{"compound": "Li7O2Cl3", "space_group": "I4/mmm, no. 139", "method": "PET-OMat-S (machine-learned potential)", "G_H [GPa]": 27.84, "isotropic Young's modulus in the Voigt–Reuss–Hill (VRH) scheme [GPa]": 68.98, "elastic stiffness constant C11 [GPa]": 84.00, "elastic stiffness constant C12 [GPa]": 19.74, "elastic stiffness constant C13 [GPa]": 29.64, "elastic stiffness constant C33 [GPa]": 70.14}
{"compound": "TlCdBiCl6", "space_group": "P312, no. 149", "method": "MACE-MPA-0 (machine-learned potential)", "G_H [GPa]": 5.39, "isotropic Young's modulus in the Voigt–Reuss–Hill (VRH) scheme [GPa]": 14.35, "elastic stiffness constant C11 [GPa]": 27.64, "elastic stiffness constant C12 [GPa]": 14.82, "elastic stiffness constant C13 [GPa]": 9.73, "elastic stiffness constant C33 [GPa]": 14.08}
{"compound": "Ni3PtAl4", "space_group": "Pmmm, no. 47", "method": "PET-OMat-S (machine-learned potential)", "G_H [GPa]": 57.80, "isotropic Young's modulus in the Voigt–Reuss–Hill (VRH) scheme [GPa]": 155.1, "Poisson's ratio (Hill)": 0.342, "longitudinal sound speed in the polycrystalline material [km s⁻¹]": 5.564, "polycrystalline transverse sound velocity [km s⁻¹]": 2.727, "Debye temperature (elastic) [K]": 389.9}
{"compound": "Au2AgPdIn2", "space_group": "C2, no. 5", "method": "MACE-MPA-0 (machine-learned potential)", "remark": "doubtful: the cells may differ in a second way, such as a distortion that only some of them made, so their differences needn't come from the stated change", "G_H [GPa]": 19.61, "isotropic Young's modulus in the Voigt–Reuss–Hill (VRH) scheme [GPa]": 55.17}
{"compound": "InGaB2As4", "space_group": "Amm2, no. 38", "method": "PET-MAD-S 1.6 (machine-learned potential)", "G_H [GPa]": 53.44, "isotropic Young's modulus in the Voigt–Reuss–Hill (VRH) scheme [GPa]": 132.7, "Poisson's ratio (Hill)": 0.241, "Vickers hardness (empirical model) [GPa]": 8.069, "longitudinal sound speed in the polycrystalline material [km s⁻¹]": 5.347, "polycrystalline transverse sound velocity [km s⁻¹]": 3.122}
{"compound": "ZrCuSi", "space_group": "P-6m2, no. 187", "method": "SevenNet-0 (machine-learned potential)", "G_H [GPa]": 44.68, "isotropic Young's modulus in the Voigt–Reuss–Hill (VRH) scheme [GPa]": 119.7, "elastic stiffness constant C11 [GPa]": 204.9, "elastic stiffness constant C12 [GPa]": 99.10, "elastic stiffness constant C13 [GPa]": 102.8, "elastic stiffness constant C33 [GPa]": 129.5}
{"compound": "Cd3Al2GaSb3Te3", "space_group": "Cm, no. 8", "method": "PET-MAD-S 1.6 (machine-learned potential)", "G_H [GPa]": 20.33, "isotropic Young's modulus in the Voigt–Reuss–Hill (VRH) scheme [GPa]": 52.70, "highest Gamma-point phonon wavenumber of the calculated cell [cm-1]": 294.5, "mixing energy relative to CdAlSbTe and CdGaSbTe in the R3m structure [meV per atom]": 1.603, "Poisson's ratio (Hill)": 0.296, "longitudinal sound speed in the polycrystalline material [km s⁻¹]": 3.666}
{"compound": "SnPb5C4Ge2", "space_group": "P1, no. 1", "method": "PET-MAD-S 1.6 (machine-learned potential)", "G_H [GPa]": 36.68, "isotropic Young's modulus in the Voigt–Reuss–Hill (VRH) scheme [GPa]": 93.53, "highest Gamma-point phonon wavenumber of the calculated cell [cm-1]": 532.5, "mixing energy relative to Pb3C2Ge and Sn3C2Ge in the Imm2 structure [meV per atom]": -0.620, "Poisson's ratio (Hill)": 0.275, "longitudinal sound speed in the polycrystalline material [km s⁻¹]": 3.737}
{"compound": "ZrTiC2", "space_group": "P-3m1, no. 164", "method": "PET-OMat-S (machine-learned potential)", "G_H [GPa]": 140.0, "isotropic Young's modulus in the Voigt–Reuss–Hill (VRH) scheme [GPa]": 349.1, "elastic stiffness constant C11 [GPa]": 416.5, "elastic stiffness constant C12 [GPa]": 137.9, "elastic stiffness constant C13 [GPa]": 153.1, "elastic stiffness constant C33 [GPa]": 351.5}
{"compound": "Ba2BiTaO6", "space_group": "C2/m", "method": "DFT (PBEsol)", "G_H [GPa]": 45.49, "isotropic Young's modulus in the Voigt–Reuss–Hill (VRH) scheme [GPa]": 122.7, "Poisson's ratio (Hill)": 0.348, "longitudinal sound speed in the polycrystalline material [km s⁻¹]": 4.904, "polycrystalline transverse sound velocity [km s⁻¹]": 2.365}
{"compound": "Ga2SnTe", "space_group": "I-42d, no. 122", "method": "PET-MAD-S 1.6 (machine-learned potential)", "G_H [GPa]": 22.26, "isotropic Young's modulus in the Voigt–Reuss–Hill (VRH) scheme [GPa]": 56.30, "elastic stiffness constant C11 [GPa]": 57.89, "elastic stiffness constant C12 [GPa]": 30.10, "elastic stiffness constant C13 [GPa]": 29.90, "elastic stiffness constant C33 [GPa]": 63.83}
{"compound": "Cd3WN4", "space_group": "I-42m, no. 121", "method": "DFT (PBEsol)", "G_H [GPa]": 38.27, "isotropic Young's modulus in the Voigt–Reuss–Hill (VRH) scheme [GPa]": 104.7, "elastic stiffness constant C11 [GPa]": 171.4, "elastic stiffness constant C12 [GPa]": 112.5, "elastic stiffness constant C13 [GPa]": 113.5}
{"compound": "W3Cr", "space_group": "Pm-3n", "method": "r2SCAN meta-GGA", "G_H [GPa]": 147.5, "isotropic Young's modulus in the Voigt–Reuss–Hill (VRH) scheme [GPa]": 381.6, "elastic stiffness constant C11 [GPa]": 636.1, "elastic stiffness constant C12 [GPa]": 144.7, "elastic stiffness constant C44 [GPa]": 103.4, "Poisson's ratio (Hill)": 0.294}
{"compound": "Ag3CuCl4", "space_group": "I-42m, no. 121", "method": "GFN1-xTB (tight binding)", "G_H [GPa]": 6.50, "isotropic Young's modulus in the Voigt–Reuss–Hill (VRH) scheme [GPa]": 18.64, "elastic stiffness constant C11 [GPa]": 51.80, "elastic stiffness constant C12 [GPa]": 43.84, "elastic stiffness constant C13 [GPa]": 43.56}
{"compound": "Cs2ZnSnCl6", "space_group": "Fm-3m, no. 225", "method": "PET-MAD-S 1.6 (machine-learned potential)", "G_H [GPa]": 14.49, "isotropic Young's modulus in the Voigt–Reuss–Hill (VRH) scheme [GPa]": 37.71, "elastic stiffness constant C11 [GPa]": 54.77, "elastic stiffness constant C12 [GPa]": 20.07, "elastic stiffness constant C44 [GPa]": 12.84, "Poisson's ratio (Hill)": 0.301}
{"compound": "Zr6CuP2", "space_group": "P-62m, no. 189", "method": "PET-OMat-S (machine-learned potential)", "G_H [GPa]": 55.48, "isotropic Young's modulus in the Voigt–Reuss–Hill (VRH) scheme [GPa]": 144.9, "elastic stiffness constant C11 [GPa]": 198.7, "elastic stiffness constant C12 [GPa]": 95.32, "elastic stiffness constant C13 [GPa]": 91.79, "elastic stiffness constant C33 [GPa]": 168.4}
{"compound": "AlBAsSb", "space_group": "Pmm2", "method": "PET-OMat-S (machine-learned potential)", "G_H [GPa]": 41.40, "isotropic Young's modulus in the Voigt–Reuss–Hill (VRH) scheme [GPa]": 104.9, "Poisson's ratio (Hill)": 0.266, "Vickers hardness (empirical model) [GPa]": 6.252, "longitudinal sound speed in the polycrystalline material [km s⁻¹]": 5.332, "polycrystalline transverse sound velocity [km s⁻¹]": 3.009}
{"compound": "β-tin nitride", "method": "DFT (PBEsol)", "G_H [GPa]": 31.46, "isotropic Young's modulus in the Voigt–Reuss–Hill (VRH) scheme [GPa]": 86.49, "elastic stiffness constant C11 [GPa]": 143.1, "elastic stiffness constant C12 [GPa]": 108.7, "elastic stiffness constant C13 [GPa]": 71.50, "elastic stiffness constant C33 [GPa]": 257.3, "experimental value": "Sn3N4 (γ, spinel, Fd-3m): shear modulus 64 GPa (nanoindentation)"}
{"compound": "SiGe3Te4I4", "space_group": "P1", "method": "rVV10", "remark": "doubtful: it relaxed to a cell whose proportions differ from the given one's by over 8%", "G_H [GPa]": 9.68, "isotropic Young's modulus in the Voigt–Reuss–Hill (VRH) scheme [GPa]": 25.14, "highest Gamma-point phonon wavenumber of the calculated cell [cm-1]": 371.0, "mixing energy relative to SiTeI and GeTeI in the C2/m structure [meV per atom]": 2.907, "Poisson's ratio (Hill)": 0.298}
{"compound": "Sc4YN5", "space_group": "I4/m, no. 87", "method": "PET-OMAD-S (machine-learned potential)", "G_H [GPa]": 148.3, "isotropic Young's modulus in the Voigt–Reuss–Hill (VRH) scheme [GPa]": 353.2, "elastic stiffness constant C11 [GPa]": 392.0, "elastic stiffness constant C12 [GPa]": 90.85, "elastic stiffness constant C13 [GPa]": 89.71, "elastic stiffness constant C33 [GPa]": 388.9}
{"compound": "RbSrMg4", "space_group": "F-43m", "method": "MACE-MPA-0 (machine-learned potential)", "G_H [GPa]": 11.26, "isotropic Young's modulus in the Voigt–Reuss–Hill (VRH) scheme [GPa]": 28.38, "elastic stiffness constant C11 [GPa]": 34.21, "elastic stiffness constant C12 [GPa]": 12.42, "elastic stiffness constant C44 [GPa]": 11.52, "Poisson's ratio (Hill)": 0.260}
{"compound": "Y4ZnAl3", "space_group": "P4/mmm", "method": "PET-OMat-S (machine-learned potential)", "G_H [GPa]": 33.76, "isotropic Young's modulus in the Voigt–Reuss–Hill (VRH) scheme [GPa]": 85.81, "elastic stiffness constant C11 [GPa]": 130.4, "elastic stiffness constant C12 [GPa]": 2.37, "elastic stiffness constant C13 [GPa]": 54.53, "elastic stiffness constant C33 [GPa]": 78.21}
{"compound": "Ag3In2GaO6", "space_group": "C2/m, no. 12", "method": "DFT (PBEsol)", "G_H [GPa]": 36.71, "isotropic Young's modulus in the Voigt–Reuss–Hill (VRH) scheme [GPa]": 100.8, "highest Gamma-point phonon wavenumber of the calculated cell [cm-1]": 618.7, "mixing energy relative to AgInO2 and AgGaO2 in the R-3m structure [meV per atom]": 11.92, "Poisson's ratio (Hill)": 0.373, "longitudinal sound speed in the polycrystalline material [km s⁻¹]": 4.999}
{"compound": "BaHfSb2O8", "space_group": "P-3m1, no. 164", "method": "PBEsol+D3(BJ)", "G_H [GPa]": 22.21, "isotropic Young's modulus in the Voigt–Reuss–Hill (VRH) scheme [GPa]": 59.94, "elastic stiffness constant C11 [GPa]": 118.2, "elastic stiffness constant C12 [GPa]": 77.65, "elastic stiffness constant C13 [GPa]": 29.80}
{"compound": "CdAgCl3", "space_group": "P-31m, no. 162", "method": "SevenNet-0 (machine-learned potential)", "G_H [GPa]": 4.13, "isotropic Young's modulus in the Voigt–Reuss–Hill (VRH) scheme [GPa]": 11.33, "elastic stiffness constant C11 [GPa]": 40.96, "elastic stiffness constant C12 [GPa]": 24.84, "elastic stiffness constant C13 [GPa]": 6.20, "elastic stiffness constant C33 [GPa]": 12.27}
{"compound": "AgGaP2Se4S2", "space_group": "C2, no. 5", "method": "optB88-vdW", "G_H [GPa]": 13.72, "isotropic Young's modulus in the Voigt–Reuss–Hill (VRH) scheme [GPa]": 35.60, "highest Gamma-point phonon wavenumber of the calculated cell [cm-1]": 500.1, "Poisson's ratio (Hill)": 0.297}
{"compound": "CuIn3N2S2", "space_group": "P-4m2, no. 115", "method": "HSE06 hybrid DFT", "G_H [GPa]": 38.26, "isotropic Young's modulus in the Voigt–Reuss–Hill (VRH) scheme [GPa]": 101.7, "elastic stiffness constant C11 [GPa]": 167.8, "elastic stiffness constant C12 [GPa]": 51.48, "elastic stiffness constant C13 [GPa]": 83.64, "elastic stiffness constant C33 [GPa]": 123.5}
{"compound": "Al2ScPd3", "space_group": "P4/mmm, no. 123", "method": "PET-OMAD-S (machine-learned potential)", "G_H [GPa]": 46.91, "isotropic Young's modulus in the Voigt–Reuss–Hill (VRH) scheme [GPa]": 126.3, "elastic stiffness constant C11 [GPa]": 166.6, "elastic stiffness constant C12 [GPa]": 119.2, "elastic stiffness constant C13 [GPa]": 116.9, "elastic stiffness constant C33 [GPa]": 195.9}
{"compound": "Ti3LiAl2", "space_group": "Cmmm, no. 65", "method": "PET-OMAD-S (machine-learned potential)", "G_H [GPa]": 37.64, "isotropic Young's modulus in the Voigt–Reuss–Hill (VRH) scheme [GPa]": 98.19, "Poisson's ratio (Hill)": 0.304, "longitudinal sound speed in the polycrystalline material [km s⁻¹]": 6.084, "polycrystalline transverse sound velocity [km s⁻¹]": 3.226, "Debye temperature (elastic) [K]": 429.1}
{"compound": "In6AsSb5", "space_group": "P3m1, no. 156", "method": "PET-OMAD-S (machine-learned potential)", "G_H [GPa]": 20.61, "isotropic Young's modulus in the Voigt–Reuss–Hill (VRH) scheme [GPa]": 53.32, "elastic stiffness constant C11 [GPa]": 72.57, "elastic stiffness constant C12 [GPa]": 26.83, "elastic stiffness constant C13 [GPa]": 26.28, "elastic stiffness constant C33 [GPa]": 84.06}
{"compound": "Zr4Si4Se3S", "space_group": "I4mm, no. 107", "method": "DFT (PBEsol)", "G_H [GPa]": 74.31, "isotropic Young's modulus in the Voigt–Reuss–Hill (VRH) scheme [GPa]": 182.8, "highest Gamma-point phonon wavenumber of the calculated cell [cm-1]": 392.1, "mixing energy relative to ZrSiS and ZrSiSe in the P4/nmm structure [meV per atom]": 8.223, "Poisson's ratio (Hill)": 0.230, "longitudinal sound speed in the polycrystalline material [km s⁻¹]": 6.031}
{"compound": "WIr3O8", "space_group": "R-3, no. 148", "method": "PET-MAD-S 1.6 (machine-learned potential)", "G_H [GPa]": 151.1, "isotropic Young's modulus in the Voigt–Reuss–Hill (VRH) scheme [GPa]": 379.7, "elastic stiffness constant C11 [GPa]": 493.4, "elastic stiffness constant C12 [GPa]": 129.0, "elastic stiffness constant C13 [GPa]": 177.9, "elastic stiffness constant C33 [GPa]": 390.1}